Ta2W6NbCr (Amm2)
functional: HSEsol
computed electronic band gap: 0.00 eV

Bi1 Cl3 (No. 59)
functional: r2SCAN+D3(BJ)
strong optical absorption onset E_onset at 10 μm⁻¹: 4.013 eV
spectral reflectance at 589 nm: 15.69 %
n(589 nm): 2.312
extinction coefficient k at 589 nm: 0.000
n(193 nm): 1.482
extinction coefficient k at 193 nm: 1.721

Cr3VAl4 (P4/mmm)
functional: r²SCAN
near-Fermi-level density of states (DOS, window half-width ≈ 0.2 eV): 0.500 states/eV per atom
spin polarisation near the Fermi level: 23.69 %
maximum atom-resolved spin moment: 2.888 μB

Ag2 Hf1 S1 Se2 (No. 12)
functional: WC
orientationally averaged effective hole mass (harmonic average): 0.692 m₀

Mo3Ru3Co2 (Pmm2)
functional: MACE-MPA-0 (machine-learned potential)
min. optical phonon freq. at Γ (imag. as negative): 71.70 cm-1

hcp Co (No. 194), up-up-down-down spin configuration
functional: GGA-PBEsol
remark: doubtful
near-Fermi-level density of states (DOS, window half-width ≈ 0.4 eV): 1.574 states/eV per atom

C1 P4 Si2 (No. 41), [010], [100] shear strain component = +5.4%
functional: PET-MAD-S 1.6 (machine-learned potential)
ΔE vs. the undeformed cell: 0.344 meV per atom
shearing stress: 0.181 GPa

Hf1 N4 Ti1 Zr2 (No. 47)
functional: r2SCAN+SOC
near-Fermi-level density of states (DOS, window half-width ≈ 0.4 eV): 0.349 states/eV per atom

Al2 Co3 Fe1 (No. 123), uniaxial strain ∥ [001]: +1%, transverse dimensions constant
functional: GGA-PBEsol
ΔE vs. the undeformed cell: 0.941 meV per atom
σ (uniaxial, tension positive): 2.873 GPa

Ca2 P4 Si1 Sn1 (No. 82)
functional: GGA-PBEsol
E_f: -0.58 eV/atom

Au2 Nb3 V1 (No. 12)
functional: r2SCAN+rVV10
near-Fermi-level density of states (DOS, window half-width ≈ 0.4 eV): 0.674 states/eV per atom
ΔE relative to the Amm2 configuration: 1.013 meV per atom

Ga1 In1 Li2 Se4 (No. 121)
functional: SOGGA
average volume per atom: 22.6 A^3/atom

Ag1 F5 Mg2 (No. 63), +2% biaxial strain in (001), no Poisson relaxation
functional: r2SCAN-L
computed smallest valence-to-conduction band gap at the same k-point: 2.575 eV

In1 Se1 Te1 Y1 (No. 160)
functional: SevenNet-0 (machine-learned potential)
min. optical phonon freq. at Γ (imag. as negative): 37.43 cm-1

Ag2 Co1 Y3 (No. 123)
functional: GGA-PBEsol
elastic stiffness coefficient c13: 64.86 GPa
elastic stiffness coefficient c33: 115.9 GPa
elastic stiffness coefficient c44: 34.85 GPa
maximum atom-resolved spin moment: 0.865 μB
Poisson's ratio (Hill): 0.323
v_L (polycrystal): 4.164 km s⁻¹

Ag1 Ba1 Zn6 (No. 123)
functional: GGA-PBEsol
remark: doubtful: the cell is unstable against strain in DFT
elastic stiffness coefficient c11: 93.89 GPa
elastic stiffness coefficient c12: 23.47 GPa
elastic stiffness coefficient c13: 51.62 GPa
elastic stiffness coefficient c33: 76.25 GPa
elastic stiffness coefficient c44: -34.74 GPa

Pd3 Sn4 (No. 166)
functional: PET-MAD-S 1.6 (machine-learned potential)
Hill-averaged shear modulus G_H: 29.10 GPa
E_Hill: 79.13 GPa
elastic stiffness coefficient c11: 119.1 GPa
elastic stiffness coefficient c12: 81.36 GPa
elastic stiffness coefficient c13: 75.58 GPa
elastic stiffness coefficient c33: 143.0 GPa

MnCoGe (P-62m)
functional: GGA-PBEsol
min. optical phonon freq. at Γ (imag. as negative): 84.06 cm-1

BaNiSe2O8 (R-3)
functional: GGA-PBEsol
maximum atom-resolved spin moment: 1.558 μB
median optical transition energy: 7.892 eV

I6 In2 K1 Y1 (No. 146)
functional: HSE
cell length a: 8.608 angstrom
unit-cell edge length c: 22.41 angstrom
density: 3.876 g/cm3
average nearest-neighbor distance: 3.167 angstrom

Co3 Mn1 Pt2 (No. 12), uniaxial strain ∥ [010]: -0.75%
functional: GGA-PBEsol
magnetic moment: 1.38 Bohr magnetons per atom

L12 TiPd3, +2.4% biaxial strain in (111), no Poisson relaxation
functional: r²SCAN
remark: without LO-TO splitting
maximum zone-center phonon frequency (no LO-TO splitting): 197 cm-1

As1 Li1 Mn1 (No. 129)
functional: r²SCAN
remark: not the ground state; doubtful: it relaxed to a cell whose proportions differ from the given one's by over 8%
E_f: -0.59 eV/atom

Cu3 In1 Se6 (No. 65)
functional: PBEsol+DMFT
largest screened d-shell local moment in the paramagnetic phase: 0.007 μB
largest instantaneous d-electron local moment: 0.301 μB
quasi-particle mass in units of the bare band mass: 1.001